Computed values

Within r2SCAN on r2SCAN+rVV10 geometries, a surface Zn atom (bonded to 3 O, and to Cl of the adsorbate; level with the adsorbate-free surface's top heavy atom) beside intact adsorbed MoO2Cl2 on pristine wurtzite ZnO(10-10) (coverage 0.75 per nm²) (remark: partly dissociated, with a bond stretched by over 18%; at best metastable, as a reacted form is lower) is found to have a Bader effective charge of zinc in the ground state of 1.26 e and an atoms-in-molecules (AIM) charge on Zn with the core vacancy present and its charge counted of 1.83 e.